Simulation summary

[DFT (r2SCAN)] CaPd2Al [R-3m]: reflectivity (450 nm) = 51 %, reflectivity (550 nm) = 49 %, reflectivity (633 nm) = 63 %, reflectivity (650 nm) = 64 %
[DFT (r2SCAN)] Pd₇GaP₂Te₂ [I4/mmm, tetragonal]: L* = 87, CIE 1976 a* coordinate = -2, CIELAB b* = 4, CIE 1976 a,b chroma = 5
[DFT (r2SCAN)] Y₃Cu₂Ge₃ [Cmcm, orthorhombic]: average Bader volume of Y = 16.6 Å³, average Bader volume of Cu = 16.5 Å³, average Bader volume of Ge = 24.6 Å³
[DFT (r2SCAN)] SrYNi₂Ge₄ [Amm2, orthorhombic]: occupation n_4p per Ge atom = 3.1, centre of gravity of the occupied Ge 4p states with respect to the Fermi energy = -3.21 eV
[DFT (r2SCAN)] SrCu3 [R-3m]: bulk elastic modulus = 62 GPa
[DFT (r2SCAN)] YScCr₂B₈ [Pmc2₁, orthorhombic]: plasma energy = 0.76 eV, √⟨v_F²⟩ = 2.34 ×10⁵ m/s, λ × ρ_0 = 208 ×10⁻¹⁶ Ω m², lowest plasma frequency ω_p = 0.64 eV, largest principal value of ω_p = 0.81 eV, electrical resistivity times electron mean free path (ρ·λ) for transport along the best axis = 178 ×10⁻¹⁶ Ω m²
[DFT (r2SCAN)] Tl3AgCr4O14 [C2/c]: computed electronic band gap = 1.90 eV
[r²SCAN+rVV10] FrP₅ [Pmc2₁, orthorhombic]: atomic volume = 27.4 Å^3/atom